RPBE//r2SCAN+rVV10 run on H/Ge(100)-(2×1) with H-Ge-Ge-H dimers, etch step (*Ge)2(*GeH)GeH + F2(g) → (*Ge)2(*GeH)GeF + HF(g) (F2 replacing H), 1.28 nm² cell (remark: r2SCAN+rVV10 missed its lab check on barriers; a lower path may exist; for an etchant aimed at that atom, though a free one may go elsewhere; no saddle was found; the molecule's second half may instead land elsewhere or escape) finished: overall Ea (max. rise from any state to a later one, incl. desorption) = 0.00 eV
binary-encounter-Bethe (BEB) theory on G0W0 levels//ωB97X-D3(BJ) run on gaseous TiCl4(PH3), name: tetrachloro(phosphine)titanium (remark: not checked against measurements) finished: electron-impact total ionization cross section (TICS) at 12 eV = 0.469 Å², electron-impact total ionization cross section (TICS) at 15 eV = 3.40 Å², electron-impact total ionization cross section (TICS) at 20 eV = 9.04 Å², electron-impact total ionization cross section (TICS) at 30 eV = 16.2 Å², electron-impact total ionization cross section (TICS) at 50 eV = 21.5 Å², electron-impact total ionization cross section (TICS) at 70 eV = 22.2 Å²